Simulation summary

compound	symmetry	theory	remark	GeTe–GeSe mixing energy (Fm-3m endmembers as reference) [meV atom⁻¹]
tetragonal ordered GeTe0.5Se0.5	P4/mmm	LDA (VWN)	doubtful: it includes the strain energy of another functional's geometry	35.37
cubic ordered GeTe0.25Se0.75	Pm-3m	r²SCAN+rVV10	doubtful: the cell and its end members may not have kept one structure	27.75